Calculated properties

surface reaction CH<sub>3</sub>C(O)CC(CH<sub>3</sub>)O* → CH<sub>3</sub>CCC(CH<sub>3</sub>)O* + O* on RhAl (110), Al/Rh-terminated, carrying 5.9 O per nm² beforehand, surface cell area 1.01 nm² | harmonic transition-state theory on r2SCAN+rVV10//rev-vdW-DF2 (remark: the same calculation in rev-vdW-DF2 missed its lab check on clean surfaces' barriers; the surface itself rearranges) | log10 of the forward rate constant in s⁻¹ (200 °C): 6.5 | log10 of the forward rate constant in s⁻¹ (300 °C): 7.5 | log10 of the forward rate constant in s⁻¹ (400 °C): 8.2 | log10 of the backward rate constant in s⁻¹ (300 °C, per site at unit coverages): 0.2
SiH<sub>3</sub>N(C(CH<sub>3</sub>)(NCH<sub>3</sub>))(CH<sub>3</sub>)(ads) → SiH<sub>2</sub>N(C(CH<sub>3</sub>)(NCH<sub>3</sub>))(CH<sub>3</sub>)(ads) + H(ads) on ScSi(010) with Sc/Si termination (axes c < a < b) | harmonic transition-state theory on r2SCAN+rVV10//rev-vdW-DF2 (remark: the same calculation in rev-vdW-DF2 missed its lab check on barriers; it probably has a faster way to split) | log10 of the forward rate constant in s⁻¹ (200 °C): 10.0 | log10 of the forward rate constant in s⁻¹ (300 °C): 10.6 | log10 of the forward rate constant in s⁻¹ (400 °C): 11.1 | log10 of the backward rate constant in s⁻¹ (300 °C, per site at unit coverages): 8.1 | log10 of the reaction probability per collision from the gas (300 °C): 0.0